Calculated properties

When the K_Al defect in AlN (charge -2) is calculated with r2SCAN, the on-site force constant of K (softest direction) is 11.5 eV/Å², the on-site force constant of K (intermediate direction) is 11.5 eV/Å² and the on-site force constant of K (stiffest direction) is 12.1 eV/Å².
We ran transition-state theory on PBEsol on an isolated Co adatom on Ru(0001) with 25% In in the top layer (remark: not checked against measurements; the added element's arrangement is assumed; the prefactor is assumed, and may be tenfold off) and found that its rate per path of exchange with a surface atom (25 °C) is 6e-17 s⁻¹, its rate per path of exchange with a surface atom (100 °C) is 3.7e-11 s⁻¹, its rate per path of exchange with a surface atom (250 °C) is 0.00015 s⁻¹ and its rate per path of exchange with a surface atom (400 °C) is 0.66 s⁻¹.
When the Fe_Ti defect in anatase (TiO2) (charge +1, spin 3/2, about D2d symmetry, nucleus: Ti with 6 O at 1.88 to 2.01 Å, 3.04 Å from the atom with the most spin, mean of 4 alike) is calculated with DD-PBE0 on HSE06 geometries (remark: a lower, rearranged state exists), the net spin on the atom (in its Voronoi cell) is 0.004 electrons.
When Si on In's site next to a vacancy of In in zinc-blende InP [F-43m] (charge -2, Cs symmetry, local vibrational mode: the 4th highest of 6 found about its light atoms, mostly of atoms other than the defect's Si, in a phonon gap) is calculated with r2SCAN (remark: further local modes may be missing), the share of the mode's kinetic energy (on a P 2.25 Å from the defect's Si) is 0.47, the share of the mode's kinetic energy (on a nearby In, the higher in share of 2 such) is 0.06, the share of the mode's kinetic energy (on a nearby In, the lower in share of 2 such) is 0.06, the share of the mode's kinetic energy (on a P 2.34 Å from the defect's Si, the higher in share of 2 such) is 0.06, the share of the mode's kinetic energy (on a P 2.34 Å from the defect's Si, the lower in share of 2 such) is 0.06 and the share of the mode's kinetic energy (on the defect's Si) is 0.05.
When an ordered monolayer of the thiol C6H6S (R-SH → RS* + H*, R = phenyl, H* on a surface anion) on bare (001) surface of the monoclinic polymorph of HfO2 (3.79 molecules per nm², 2 per cell) is calculated with BEEF-vdW on rev-vdW-DF2 geometries (remark: not checked against measurements), the reaction energy per molecule (from the uncoated surface and the gas, negative if favourable) is -1.02 eV.
When an O vacancy in a stack of orthorhombic Hf0.5Zr0.5O2 between W(001) electrodes with 6.0 more O per nm² (2.1 Å from the electrode's outer plane at interface 1, at a site bonded to 1 W + 2 Zr, 7.5×10¹³ per cm²) is calculated with PBEsol (remark: one site in one model), the number of Bader electrons that the electrode gains from the defect is 0.84.
We ran r2SCAN-D4//PBE0-D3(BJ) on the gas-phase reaction Pt(triaz)2 → Pt(triaz) + triaz (triaz: 1,3-diisopropyltriazenido) (remark: not checked against measurements) and found that its bond dissociation enthalpy at 298 K is 420.1 kJ/mol.
When an O atom (neighbours Ga at 1.88 Å (which has 3 O), Ga at 1.93 Å (5 O), Ga at 1.98 Å (5 O), Ga at 2.27 Å (5 O); 2.89 Å from the defect) at interstitial H (charge -1; as H on metal; nearest metals Ga at 1.5 Å, Ga at 2.9 Å, Ga at 2.9 Å, Ga at 3.0 Å and Ga at 3.0 Å) in am-Ga2O3 is calculated with LAK ΔSCF on r2SCAN geometries (remark: not checked against measurements; a learned potential made the glass; usually not the lowest form at this charge; includes a lasting rearrangement of the glass; without the cell's charged background, about 0.2 eV higher per unit of positive charge), the core-level O 1s binding-energy shift (relative to its element's mean in the defect-free film) is 0.60 eV.
We ran HSE06 on r2SCAN geometries on interstitial Co in amorphous HfO2 (mean over cells' lowest sites) (remark: not checked against measurements; a learned potential made the glass; an electronic state is unsure) and found that its transition level above valence band (0/-1) is 4.67 eV.
We ran ωB97M-V//ωB97X-D3(BJ) on the gas-phase dissociation Hf(tBu)Cl3⁺ → Hf(tBu)Cl2⁺ (rearranged) + Cl (remark: not checked against measurements) and found that its dissociation energy at 0 K is 3.71 eV.
When the Vac_Hf defect in ordered Hf0.5Zr0.5O2 [Pc, No. 7] (polar orthorhombic phase, Hf and Zr in alternate (001) planes, charge -3, spin 1/2, about C1 symmetry, nucleus: O with 1 Hf at 2.11 Å, 1 Zr at 2.14 Å and 1 O at 2.20 Å, with the most spin) is calculated with DD-PBE0 on HSE06 geometries (remark: this charge is never the stable one), the isotropic ¹⁷O hyperfine coupling a is -41.3 MHz, the axial ¹⁷O hyperfine coupling b (A∥ = a + 2b) is -121 MHz, the quadrupole coupling eQVzz/h of ¹⁷O is -13.2 MHz and the net spin on the atom (in its Voronoi cell) is 0.795 electrons.
We ran r2SCAN+rVV10 on calcium and zirconium co-doped zinc blende AlN, 4.17 at.% Ca and 4.17 at.% Zr on the cation sublattice (stress-free, one quasi-random Al44Ca2Zr2N48 cell) (remark: not checked against measurements) and found that its lattice constant a is 4.426 Å.
When one CH4 molecule in SiO2 in non-crystalline form (at one cell's lowest site, centred 3.01 Å from the nearest atom of the undisturbed glass, closest contact H to O 2.68 Å) is calculated with r2SCAN on r2SCAN+rVV10 geometries (remark: not checked against measurements; a learned potential made the glass), the solution energy (from the free gas, negative if bound) is -0.03 eV.
We ran PBEsol on Ca-doped m-HfO2 (space group P21/c), 3.12 cat.% Ca, with 1.56% compensating and 1.56% uncompensated vacancies on the O sites (stress-free, one quasi-random Hf31CaO62 cell) (remark: not checked against measurements) and found that its shortest edge of the pseudocubic cell is 5.104 Å, its middle edge of the pseudocubic cell is 5.178 Å and its longest edge of the pseudocubic cell is 5.277 Å.
We ran r2SCAN-D4/SMD//B3LYP-D4 on the reaction in water in which peracetic acid oxidizes the Si–Si bond of Si(OH)3–SiH3 (a molecular model of silicon) (3 further explicit waters, etchant at 1 mol/L, multistep oxidation) (remark: this method missed its lab check) and found that its Gibbs energy of the reactant complex relative to the separated reactants (25 °C) is 9.7 kJ/mol, its Gibbs energy of the first transition state relative to the separated reactants (Si-O forms, 25 °C) is 75.1 kJ/mol, its Gibbs energy of the intermediate relative to the separated reactants (adduct, 25 °C) is 43.3 kJ/mol, its Gibbs energy of the second transition state relative to the separated reactants (Si-O forms, Si-Si breaks and O-O breaks, 25 °C) is 36.1 kJ/mol and its Gibbs energy of the product complex relative to the separated reactants (25 °C) is -529.9 kJ/mol.
We ran RPBE//rev-vdW-DF2 on Pt(CH2)* dissociation into Pt* and CH2* on Si-terminated PtSi(011) (b < a < c setting) (remark: the saddle has no imaginary mode on a rigid slab) and found that its activation barrier from the adsorbed reactant is 0.54 eV.